Simulation summary

r2SCAN meta-GGA run on Mn3ScSi2 (P6/mmm, No. 191) finished: mean Bader basin volume (Sc) = 11.7 Å³, mean Bader basin volume (Mn) = 14.2 Å³, mean Bader basin volume (Si) = 17.0 Å³
r2SCAN meta-GGA run on ZnNi4Y2Si3 (P-4m2, No. 115) finished: mean Bader basin volume (Y) = 14.4 Å³, mean Bader basin volume (Ni) = 15.0 Å³, mean Bader basin volume (Zn) = 13.5 Å³, mean Bader basin volume (Si) = 15.8 Å³
r2SCAN meta-GGA run on GaInCaO4 (Cmcm, No. 63) finished: mean Bader basin volume (Ca) = 11.6 Å³, mean Bader basin volume (In) = 14.7 Å³, mean Bader basin volume (Ga) = 9.0 Å³, mean Bader basin volume (O) = 15.3 Å³
r2SCAN meta-GGA run on Ti6Ta2Mo (P-3) finished: mean Bader basin volume (Ti) = 12.7 Å³, mean Bader basin volume (Ta) = 27.3 Å³, mean Bader basin volume (Mo) = 23.8 Å³